Crystal  System  Theory  Remark  Log10 of the rate constant of the reaction from the adsorbed state in s⁻¹ (250 °C)
clean W(110)  reaction [C6H5N]H* + Ta(NtBu)(NMe2)3 → [C6H5N]Ta(NtBu)(NMe2)2* + HNMe2 (Ta(NtBu)(NMe2)3 = (tert-butylimido)tris(dimethylamido)tantalum) at a full inhibitor layer of aniline (bound by aniline → C6H6N* + ½ H2; 2.0 per nm²), 1.48 nm² periodic slab, gas held at 10 Pa  transition-state theory on optB88-vdW//r²SCAN+rVV10  not checked against measurements; with estimated vibrations  1.4
OH-terminated amorphous Al2O3 (7.2 OH nm⁻²)  reaction nPrCOOH → C4H7O2* + H* (by O-H scission; nPrCOOH = butanoic acid), 1.11 nm² periodic slab, gas held at 10 Pa  transition-state theory on rev-vdW-DF2//r²SCAN+rVV10  this method missed its lab check on sticking probabilities; one patch of a glass that a learned potential made; the slab has a lower form; with estimated vibrations  10.6